DFT results

r²SCAN on r²SCAN+rVV10 geometries gives the adsorbed product of the step O-H* + HfCp2Cl2 → O-Hf(C5H5)2Cl* + HCl on hydroxylated α-cristobalite SiO2(101) (single silanols, 4.9 OH/nm²) (coverage 0.61 per nm²) (remark: the product may have lower forms) a ΔVL on adsorption with respect to the adsorbate-free substrate of -0.82 eV.
RPBE//rev-vdW-DF2 gives the elementary step OSiO* → SiO* + O* at the Al/Rh-terminated (110) surface of RhAl an activation energy from the adsorbed reactant of 1.28 eV.
RPBE predicts that a junction of two C11b-phase MoSi2(110) electrodes with interfacial Cl at an areal density of 11.3 atoms nm⁻² (listed from the bottom up, close-packed rows parallel) (remark: the same calculation in r2SCAN missed its lab check; an idealized interface; the parted faces rebuild; a small or negative work is unsure) has a work of separation along the weakest cleavage plane of -0.09 J/m².
PBEsol on HSE06 geometries gives interstitial O in c-indium(III) oxide (charge +1, spin 1/2, about C1 symmetry, nucleus: In with 6 O at 2.08 to 2.26 Å, 2.18 Å from the atom with the most spin) (remark: the isotropic part lacks core polarization) a Fermi contact hyperfine parameter a of ¹¹⁵In of -43.9 MHz and a b(¹¹⁵In) (A∥ = a + 2b) of -1.14 MHz.
r²SCAN-D4/SMD//B3LYP-D4 with no outer waters gives the aqueous conversion of [Sn(OH)(H2O)3]⁺ (distorted seesaw, singlet) to [Sn(OH)(H2O)2]⁺ (trigonal pyramidal, singlet) (balanced by liquid water) (remark: not checked against measurements) a change in standard Gibbs free energy at 25 °C of 3.2 kJ/mol.
RPBE//rev-vdW-DF2 predicts that the elementary step AlBr2* + * → AlBr* + Br* on Mo(111) has an activation energy from the adsorbed reactant of 0.05 eV.
PBE0-D3(BJ)//ωB97X-D3(BJ) gives Ge⁻ production from gas-phase GeS by electron attachment with S atom loss (remark: not checked against measurements) a 0 K thermochemical threshold energy of 4.25 eV.
r²SCAN predicts that substitutional Si on the Ga site paired with substitutional Cd on the Ga site in wurtzite gallium nitride (P63mc) (net spin 1 μB at charge +1 and 0 μB at charge 0) (remark: one charge would lose its carrier to a band; depends on the cell's size; such energies were too low in their lab check) has a vertical emission energy for radiative electron capture at charge state +1 of 2.28 eV and a vertical valence-band-to-defect transition energy, initial charge +1 of 0.09 eV.
r²SCAN-D4/SMD//B3LYP-D4 with 12 explicit outer waters predicts that [In(H2O)6]³⁺ + C2H3N3 ⇌ [In(C2H3N3)(H2O)5]³⁺ + H2O in water (ligand, in any protonation state: 1,2,3-triazole) (remark: the same calculation in ωB97M-V/SMD missed its lab check; the method's mean absolute error on like measurements is 1.9 log units) has a log stability constant (log₁₀ K) at 25 °C of 2.8.
HSE06 on r²SCAN geometries predicts that an In atom (bonded to 5 O; to 4 O without the defect; 3.04 Å from the defect) at an O vacancy (charge +2; the missing O was bonded to 2 In and 1 Ga; nearest metals In at 2.3 Å, Ga at 2.9 Å, In at 3.0 Å, Ga at 3.7 Å and Ga at 3.8 Å) in am-InGaZnO4 (remark: such values missed their lab check, which had only other elements; a learned potential made the glass) has a ¹¹⁵In NQCC (C_Q) of 264 MHz.
r²SCAN-D4/SMD//B3LYP-D4 gives the oxidation of the Ge–Si bond in the SiGe cluster model Ge(SiH3)(OH)2-SiH3 by H2O2 in aqueous solution (3 further explicit waters, etchant at 1 mol/L, multistep oxidation) (remark: this method missed its lab check; the change with temperature is unreliable; ωB97M-V's barriers for Ge and SiGe are far above those from measured etch rates) a log10 of the per-bond transition state theory rate in s⁻¹ at 80 °C in 1 M etchant of 1.1.
ωB97M-V//ωB97X-D3(BJ) gives the removal of one oxygen atom from an isolated SiO(OH)2 molecule to leave Si(OH)2 (remark: not checked against measurements) a BDE(0 K) of 5.62 eV.
r²SCAN+rVV10 gives the band of the O-H stretch of hydrogen-bonded OH bonded to two Al (the 2nd highest in wavenumber of 3 such; 3 modes per cell) at the reacting site after the step O-H* + MoF6 → O-MoF5* + HF on OH-terminated α-Al2O3(0001) with 15.3 bridging OH nm⁻² (1.4 nm² cell) (remark: such values missed their lab check in r2SCAN+rVV10; the product may have lower forms) an intensity-weighted average harmonic wavenumber of 3767 cm^-1 and a harmonic frequency ω of the deuterated analog (D for H) of 2742 cm^-1.
one-shot HSE06 on r²SCAN+rVV10 orbitals and geometries predicts that a slab model of the orthorhombic Pbcn ZrO2 (001) surface (free-standing, 5 cation layers) (indexed on a 5.0 × 5.6 × 5.2 Å cell, bare) (remark: not checked against measurements) has an E_rel of the parent crystal (reference: bulk monoclinic P21/c) of 108.6 meV per cation.
r²SCAN+rVV10 on r²SCAN geometries gives an extra Zn atom in phosphosilicate glass with one P to eight Si (charge 0, mean over cells) (remark: not checked against measurements; the glass is a bond-switching model; an electronic state is unsure) an overall barrier to travel 10 Å from the most stable position of 1.95 eV.
PBE0-D3(BJ)/SMD//B3LYP-D4 predicts that the aqueous cleavage of the Al-O bond of Al(OH)2(H2O)-OSi(OH)3 (a cluster model of a silicate of Al) by HO2⁻ (keeping its O-O bond) (3 further explicit waters, etchant at 1 mol/L, a path on which the metal first binds the new group) (remark: this method missed its lab check; includes the metal's uptake of water; the metal may hold too few waters; forms with a further bridge, which can be much lower, were left out) has a G(product complex) − G(separated reactants) at 25 °C of -44.3 kJ/mol.
one-shot HSE06 on r²SCAN+rVV10 orbitals and geometries predicts that a vacuum-separated HfO2 (001) slab containing 2 cation planes and constructed from the antipolar orthorhombic structure (space group Pbca) (indexed on a 10.0 × 5.2 × 5.0 Å cell, bare) (remark: not checked against measurements; the film left that phase as it relaxed, and what it became depends on the search; the k-mesh can miss a band edge) has an IP (average of both sides) of 8.38 eV, an electron affinity E_vac − EC (avg. of both sides) of 2.34 eV and a calculated VBM–CBM gap (counting any surface states) of 6.04 eV.
r²SCAN + Boltzmann transport predicts that B2 ScCu (remark: this method missed its lab check) has an electron mean free path λ at 295 K, from the ρλ product and the phonon-limited resistivity of 4.12 nm and a current-weighted electron mean free path at 295 K of 4.25 nm.
transition-state theory on r²SCAN+rVV10 gives the reaction MoCl5 → MoCl4* + Cl* at a full inhibitor layer of trimethylamine (bound by NMe3 → C3H8N* + ½ H2; 3.4 per nm²) on clean W(110) (1.48 nm² cell, gas at 10 Pa) (remark: not checked against measurements; the product can fall back, so it assumes a further step that takes 1 s; with estimated vibrations) a log10 of the net rate per site in s⁻¹ at 250 °C, for this reaction in the absence of competing ones of -1.5, a log10 of the net rate per site in s⁻¹ at 400 °C, for this reaction in the absence of competing ones of -1.0 and a log10 of the net rate per site in s⁻¹ at 550 °C, for this reaction in the absence of competing ones of -0.6.
r²SCAN ΔSCF gives a Zn atom (with a share of the trapped electrons; neighbours O at 1.95, 1.96 and 2.37 Å; nearest metal Zn at 2.58 Å; 3.72 Å from the defect) at an O vacancy holding one H (charge -1; as H on metal; the missing O was bonded to 2 Ga and 2 Zn; nearest metals Ga at 1.8 Å, Ga at 2.2 Å, Zn at 2.4 Å, Zn at 2.6 Å and Zn at 2.9 Å) in a-In–Ga–Zn–O with cation ratio In:Ga:Zn = 1:3:6 (remark: not checked against measurements; a learned potential made the glass; metals trap two of the electrons, and in HSE06 such forms are almost never as stable as charge +1; without the cell's charged background, about 0.2 eV higher per unit of positive charge) a Zn 2p core-level shift (CLS) from the mean Zn binding energy in the pristine film of 0.08 eV.
r²SCAN+rVV10 gives a shorted capacitor of tetragonal (P4mm) PbTiO3 (001) between Rh-ended RhAl(001) electrodes (16 cation planes thick, ending in TiO2 below and PbO above, CsCl-type RhAl strained to fit the film, abrupt single-domain model, polarized away from the top interface, at the interface that the polarization points toward) (remark: not checked against measurements; the electrode is strained by up to 7.8%) a distance between the film's outermost cation plane and the first electrode plane of 1.92 Å, a first-layer buckling of the electrode of 0.01 Å, a net Bader charge on the half of the electrode adjacent to the interface of -0.54 e/nm², an average Bader charge per O atom in the film's outermost O layer of -1.20 e and a maximum protrusion of film oxygen beyond the film's outermost cations of -0.23 Å.
harmonic transition-state theory on r²SCAN+rVV10//rev-vdW-DF2 predicts that the reaction Rh(acac)(cod)* → Rh(cyclo[CH2CH2CHCHCH2CHCHCH])(acac)* + H* on Rh(111) precovered with 10.2 H per nm² (1.57 nm² cell, acac: acetylacetonate, cod: 1,5-cyclooctadiene) (remark: the same calculation in rev-vdW-DF2 missed its lab check on clean surfaces' barriers; any barrier to entering the layer is left out; the slab's lower magnetic state isn't used; may be too fast, as any rise to the separated fragments isn't counted) has a log10 γ (reaction probability per gas-phase collision with the surface, no blocking by the layer, 300 °C) of 0.0.
r²SCAN-D4//ωB97X-D3(BJ) predicts that the gas-phase dissociation SiMe2(nBu) → SiMe2 + nBu (remark: not checked against measurements) has a BDE(0 K) of 2.63 eV.
GGA-PBEsol predicts that a 4-atom Pt cluster on graphene (lowest form found, unreacted with the surface) (remark: the same calculation in r2SCAN+rVV10 missed its lab check) has a cluster binding energy per atom vs. separated adatoms on the surface (positive = bound) of 1.53 eV, a reaction energy for cluster(N) → cluster(N−1) + isolated adatom, all adsorbed of 2.08 eV, a formation energy per atom relative to the bulk metal of 2.77 eV and an energy required to break up into separate 2- and 2-atom clusters on the surface of 3.52 eV.